Simulation summary

## cubic BAs [F-43m], substitutional carbon impurity at the arsenic site (CAs), under the most favorable growth conditions for the defect
r²SCAN with HSE06 band edges results
formation energy with Fermi level in mid gap: 1.52 eV

## cubic Y2O3, silicon–vacancy defect pair (SiY–VY)
hybrid DFT (HSE06) results
binding energy (positive if they attract) (Fermi level at mid-gap): 1.39 eV

## potassium aluminum arsenide K3Al2As3 [P2_1/m], substitutional magnesium impurity at the aluminum site (MgAl)
r²SCAN+rVV10 with HSE06 band edges results
remark: further charges may be stable
emission width at 300 K (electron capture at charge 0): 0.34 eV

## potassium ytterbium sulfide KYbS2 [R-3m], (10-11) facet, terminated by half a plane of K, with S beneath
DFT (r2SCAN) results
tensile surface stress averaged over directions: 0.4 N/m